| Formula | Space group | System | Theory | Remark | Result |
|---|---|---|---|---|---|
| bare Si(111), with adatoms and rest atoms (2×2) | - | C atom (in C2H6Ga; bonded to 3 H and Ga; one of 2 alike) of reacted GaMe3 (split into C2H6Ga (on Si) and CH3 (on Si)), coverage 0.65 per nm² | PBEsol ΔSCF on r2SCAN+rVV10 geometries | not checked against measurements; the real surface's full reconstruction is left out; other products may be lower | C 1s core-level shift relative to C bonded to 3 H and Ga in gas-phase GaMe3 -0.94 eV |
| amorphous Ga-Zn oxide (Ga:Zn = 2:1) | - | O atom (bonded to 2 Ga and 1 Zn; 3.92 Å from the defect) at interstitial H (charge -1; as a hydroxyl; nearest metals Ga at 2.4 Å, Ga at 2.4 Å, Ga at 2.7 Å, Zn at 2.8 Å and Ga at 3.1 Å) | LAK on r2SCAN geometries | such values missed their lab check; a learned potential made the glass; metals trap two of the electrons; includes a lasting rearrangement of the glass | ¹⁷O quadrupolar coupling constant C_Q 4.89 MHz |
| β-Si3N4(0001) with 6.0 NH2 and 6.0 NH per nm² | - | band of the Si-N stretch of NH2 bonded to Si (the lower in wavenumber of 2 such; one mode per cell) at the reacting site after the step N-HfCl(NH2)2* + NH3 → N-Hf(NH2)3* + HCl (earlier: HfCl4 binds at N-H and loses Cl as HCl, then NH3 replaces the grafted group's Cl with NH2, releasing HCl (twice)), 1.5 nm² cell | rev-vdW-DF2 | the product may have lower forms | mean bond distance of the stretching bonds 1.758 Å |
| the reaction CHOH* → CH* + OH* on Mo/Si-terminated tetragonal MoSi2(110) | - | - | optB88-vdW//rev-vdW-DF2 | not checked against measurements | reaction energy relative to isolated adsorbed species, without coadsorbate interactions -2.02 eV |
| oxygen vacancy near the interface of (110)-oriented In0.5Ga0.5As with Al2O3 | - | 0.8 Å into the amorphous Al2O3 from interface 2, the lower (110) face of In0.5Ga0.5As against Al2O3, at a site bonded to 2 Al + 1 Ga | TASK | one site in one model; shallow levels aren't counted; includes a wider rearrangement of the stack | thermodynamically stable charge state for all Fermi levels in the In0.5Ga0.5As gap -1 e |
| beta-Ga2O3 | C2/m | Li on Ga's site next to Ti on Ga's site, charge 0, spin 1/2, on the Ga site with 4 O at a mean 1.84 Å and the Ga site with 6 O at a mean 2.00 Å, about C1 symmetry, nucleus: Ga with 4 O at 1.83 to 1.86 Å, 3.31 Å from the atom with the most spin | DD-PBE0 on HSE06 geometries | the isotropic part lacks core polarization | A_iso(⁶⁹Ga) -14.7 MHz; axial hyperfine coupling constant b of ⁶⁹Ga (with A∥ = a + 2b) 0.50 MHz |
| In-Ga-Zn oxide (amorphous, 3:2:1 metal atomic ratio) | - | O atom (of a hydroxyl; neighbours Ga at 1.98 Å (which has 4 O), In at 2.17 Å (6 O); H at 0.978 Å; 0.98 Å from the defect) at interstitial H (charge -1; as a hydroxyl; nearest metals Ga at 2.4 Å, In at 2.5 Å, In at 2.8 Å, In at 3.0 Å and In at 3.6 Å) | LAK on r2SCAN geometries | such values missed their lab check; a learned potential made the glass; it may ionize in a larger cell; metals trap two of the electrons, and in HSE06 such forms are almost never as stable as charge +1; the sign means little, as η is near 1 | ¹⁷O quadrupolar coupling constant C_Q 6.00 MHz; EFG tensor asymmetry 0.98 |
| the gas-phase ion-pair formation e⁻ + CuCl(PF3) → Cu(PF3)⁺ + Cl⁻ + e⁻ | - | - | CCSD(T)//ωB97X-D3(BJ) | not checked against measurements | minimum energy thermochemically required for the reaction at 0 K 7.98 eV |
| surface-fluorinated α-Al2O3(0001), 10.2 F nm⁻² | - | reaction Al(Me2amd)2* + F* + H(Me2amd)(g) → Al(Me2amd)3* + HF(g) (Me2amd = N,N'-dimethylacetamidinate) at a top Al atom (originally bonded to 3 F and 3 O), after surface restructuring, in a cell of 1.37 nm² | r2SCAN+rVV10 | not checked against measurements; a state may be metastable; the surface has many rebuilt forms, and lower ones may exist | reaction energy ΔE for taking up the ligand 1.23 eV |
| In-Ga-Zn oxide (amorphous, 3:1:2 metal atomic ratio) | - | O atom (bonded to 3 In and 1 Zn; 2.77 Å from the defect) at an O vacancy (charge +2; the missing O was bonded to 4 In; nearest metals In at 2.3 Å, In at 2.4 Å, In at 2.5 Å, In at 2.6 Å and Ga at 3.5 Å) | r2SCAN | not checked against measurements; a learned potential made the glass; without the cell's charged background, about 0.2 eV higher per unit of positive charge; with the core hole its sign may differ | initial-state chemical shift of the O 1s binding energy from its mean in the defect-free film 0.20 eV; defect-induced initial-state shift in the O 1s binding energy of the same atom 0.30 eV |
| hexagonal gallium nitride | - | Pd at the Ga position, charge 0, spin 3/2, about C3v symmetry, nucleus: Ga with 4 N at 1.94 to 1.95 Å, 3.21 Å from the atom with the most spin, mean of 3 alike | HSE06 | the isotropic part lacks core polarization | A_iso(⁶⁹Ga) -8.31 MHz; axial hyperfine coupling constant b of ⁶⁹Ga (with A∥ = a + 2b) 0.73 MHz |
| bare m-ZrO2(001) surface | - | O atom (in C5H7O2; bonded to C, and to Zr of the surface; accepting an H bond from O) of reacted acetylacetone (enol) (split into C5H7O2 (on Zr) and H (on O)), at a coverage of 0.93/nm² | PBEsol ΔSCF on r2SCAN+rVV10 geometries | its lab check passed, but had no case like this; the surface is metastable, as it has a lower form; other products may be lower | binding energy E_b of the oxygen 1s level with respect to the vacuum level of the surface without adsorbates (calibrated to one measured line) 537.82 eV; ΔBE(O 1s) vs. the substrate peak 2.00 eV |
| amorphous ternary oxide containing indium and zinc in a mole ratio of 1 to 5 | - | O atom (bonded to 4 Zn; 2.84 Å from the defect) at an O vacancy (charge +2; the missing O was bonded to 1 In and 3 Zn; nearest metals Zn at 2.4 Å, Zn at 2.5 Å, Zn at 2.7 Å, Zn at 3.1 Å and In at 3.1 Å) | r2SCAN | not checked against measurements; a learned potential made the glass; includes a lasting rearrangement of the glass; without the cell's charged background, about 0.2 eV higher per unit of positive charge; with the core hole its sign may differ | initial-state chemical shift of the O 1s binding energy from its mean in the defect-free film 0.32 eV; defect-induced initial-state shift in the O 1s binding energy of the same atom -0.04 eV |
| Zr dopant on the Al sublattice at the (21-30)-plane 180° domain wall in wurtzite AlN | - | IDB* structure, kink-kink separation 2.5 cells, kink-mediated wall motion using the existing kinks, defect charge state q = +1, areal density 1/(123 Å²) on the wall | PBEsol on r2SCAN+rVV10 geometries | not checked against measurements; uncorrected for its images' field, which can attract the wall | defect–domain-wall binding energy (positive = attractive) 0.088 eV; magnitude of the defect energy difference between the two domains 0.001 eV |
| InGaZnO4 (amorphous, surface OH: 6.9 nm⁻²) | - | band of the bend of OH bonded to two Zn (the lower in wavenumber of 2 such; one mode per cell) at the reacting site before the step O-H* + O-SiH2(NHtBu)* → (O)2SiH2* + tBuNH2 (earlier: SiH2(NHtBu)2 binds at O-H and loses NHtBu as tBuNH2), 1.2 nm² supercell | r2SCAN+rVV10 | such values missed their lab check in r2SCAN+rVV10; one small patch, and a learned potential made the glass; less sure, as it couples to atoms that were held | ν̃_harm 717 1/cm; harmonic freq. (deuterated, H → D) 526 1/cm |
| atomic Br on Br-precovered Mo(321) (6.3 Br/nm²) | - | 1.11 nm² surface supercell | optB88-vdW//rev-vdW-DF2 | the same calculation in rev-vdW-DF2 missed its lab check on clean surfaces | binding energy to the surface (negative if bound) -3.25 eV; adsorption energy penalty vs. the clean surface (positive = weaker binding) 0.99 eV |